(100)-oriented Sr6TiO8 surface (space group Fm-3m), terminated by Sr2TiO4 over O, from the bulk band edges by r2SCAN => E_vac − E_VBM 4.38 eV
Cd2BeO3 (space group Cmc21), H_i by DD-RSH-CAM => (0/+) thermodynamic transition level above the valence band edge 3.07 eV, (0/+) thermodynamic transition level below the conduction band edge 0.03 eV
AgMg2InSe4 (space group Cm), (010) surface, ending in AgMg2InSe4 over AgMg2InSe4, from the bulk band edges by r2SCAN+rVV10 => E_vac − E_VBM 5.44 eV
Ba3Al3As5 (space group R-3c), Al_i by r2SCAN+rVV10 with HSE06 band edges => (2+/3+) thermodynamic transition level above the valence band edge 0.44 eV, (2+/3+) thermodynamic transition level below the conduction band edge 1.51 eV, (+/2+) thermodynamic transition level above the valence band edge 0.59 eV, (+/2+) thermodynamic transition level below the conduction band edge 1.36 eV, (0/+) thermodynamic transition level above the valence band edge 1.37 eV, (0/+) thermodynamic transition level below the conduction band edge 0.58 eV
Ga2AlN3 (space group Imm2), Ni_Ga, under the most favorable growth conditions for the defect by r2SCAN with HSE06 band edges => formation energy with the Fermi level at midgap 3.26 eV
hexagonal Dy2O3, C_O, 1a (0, 0, 0) by DD-RSH-CAM (remark: further charges may be stable; 4f levels left out) => (-/0) thermodynamic transition level above the valence band edge 3.66 eV, (-/0) thermodynamic transition level below the conduction band edge 3.30 eV, (2-/-) thermodynamic transition level above the valence band edge 4.37 eV, (2-/-) thermodynamic transition level below the conduction band edge 2.58 eV
MgCd4Te5 (space group R3m), In_Cd, 3a (0, 0, 0.2) by r2SCAN+rVV10 with HSE06 band edges (remark: further charges may be stable) => number of unpaired electrons (q = +1) 0.00, number of unpaired electrons (q = 0) 1
Ti3AlO (space group Cmcm), (010) surface, ending in half a plane of O over Ti by r2SCAN => tensile surface stress τ averaged over in-plane directions 0.3 N/m